GGA-PBEsol predicts that NbSbZr (I4/mmm) (biaxial ε_∥ = +1%, (100) plane) has a minimum optical phonon frequency ω_min at the Γ point (imaginary modes negative) of 85.50 1/cm.

r²SCAN gives LaRhGe (P-6m2) a calculated E_g of 0.0 eV.

HISS predicts that Fe4Si3Zr (P4/mmm) has a bulk elastic modulus of 272 GPa.

GGA-PBEsol gives As4SiS8 (F-43m) (at 1 GPa) a minimum optical phonon frequency ω_min at the Γ point (imaginary modes negative) of 64.48 1/cm, a mean electronic dielectric constant ε_∞ of 11.53, a zero-frequency electronic refractive index (directional average) of 3.396 and a Δn (n_e − n_o) of 0.000.